Simulation summary

## BBe2F2H4NO3 [R3]
r2SCAN+rVV10 results
basal-plane hole effective mass: 2.6 m0

## CdCs2F6Pd [I4/mmm]
r2SCAN results
basal-plane hole effective mass: 7.1 m0
hole effective mass along the c axis: 1.8 m0

## C18H24N10O12Zn [P-1]
r2SCAN+rVV10 results
hole effective mass at 2° from the b axis: 12 m0
hole mass along an axis tilted 24° from [1−11]: 44 m0

## P2S3 [Pmn21]
r2SCAN+rVV10 results
hole effective mass along the b axis: 1.6 m0
hole effective mass along the c axis: 2.4 m0
hole effective mass along a: 4.1 m0